Calculated properties

At the PET-OMAD-S (machine-learned potential) level, PdNi₆AgIn₄ (Pmm2, no. 25) (ε_biax = +0.75% in the (001) plane) shows an energy relative to the unstrained structure of 1.047 meV atom⁻¹ and an average in-plane normal stress (+ tensile, − compressive) of 1.371 GPa. According to DFT-PBE, Cs₂SnGeI₆ (P4/m, no. 83) (-3% [001] uniaxial strain, lateral dimensions fixed) (remark: doubtful) has an energy relative to the unstrained structure of 5.143 meV atom⁻¹. At the PET-OMat-S (machine-learned potential) level, InGaAlN₃ (P3m1, no. 156) (+1.5% equibiaxial strain in (112̄0), other strain components zero) shows an energy relative to the unstrained structure of 6.792 meV atom⁻¹ and an average in-plane normal stress (+ tensile, − compressive) of 6.727 GPa. According to MACE-MPA-0 (machine-learned potential), layered LiNbO₂ (+1% equibiaxial strain in (0001), other strain components zero) has an energy relative to the unstrained structure of 2.961 meV atom⁻¹ and an average in-plane normal stress (+ tensile, − compressive) of 4.623 GPa. At the MACE-MPA-0+D3(BJ) (machine-learned potential) level, bismoclite (BiOCl) (+2% [001] uniaxial strain, lateral dimensions fixed) shows an energy relative to the unstrained structure of 1.308 meV atom⁻¹ and a uniaxial tensile stress (negative in compression) of 1.051 GPa. At the DFT-r2SCAN level, ScPb₂NbO₆ (Pmm2, no. 25) (+1.6% [010] uniaxial strain, lateral dimensions fixed) shows an energy relative to the unstrained structure of 2.125 meV atom⁻¹ and a uniaxial tensile stress (negative in compression) of 3.449 GPa. According to DFT-r2SCAN, ordered Si₀.₅Ge₂.₅N₄ (Pm, no. 6) (under uniaxial strain of +1.5% in the [001] direction) has an energy relative to the unstrained structure of 2.007 meV atom⁻¹ and a uniaxial tensile stress (negative in compression) of 3.655 GPa. At the MACE-MPA-0 (machine-learned potential) level, Na₂InCrO₄ (C2/m, no. 12) (ε_biax = +1.5% in the (001) plane) shows an energy relative to the unstrained structure of 3.388 meV atom⁻¹ and an average in-plane normal stress (+ tensile, − compressive) of 2.936 GPa. According to MACE-MPA-0 (machine-learned potential), HfO₂ (P4₂/nmc, no. 137) (ε_biax = -2% in the (001) plane) has an energy relative to the unstrained structure of 16.95 meV atom⁻¹ and an average in-plane normal stress (+ tensile, − compressive) of -12.44 GPa. According to PET-MAD-S 1.6 (machine-learned potential), G-phase Zr₆Co₇Al₁₆ (under uniaxial strain of -1% in the [001] direction) has an energy relative to the unstrained structure of 0.659 meV atom⁻¹ and a uniaxial tensile stress (negative in compression) of -1.457 GPa. According to MACE-MPA-0+D3(BJ) (machine-learned potential), LiI (Fm3̄m, no. 225) (-3% equibiaxial strain in (001), other strain components zero) has an energy relative to the unstrained structure of 9.068 meV atom⁻¹ and an average in-plane normal stress (+ tensile, − compressive) of -2.080 GPa. According to DFT-PBEsol, half-Heusler ZrNiSn (F-43m) (-1% biaxial strain in the (001) plane) has an energy relative to the unstrained structure of 3.527 meV atom⁻¹ and an average in-plane normal stress (+ tensile, − compressive) of -3.015 GPa.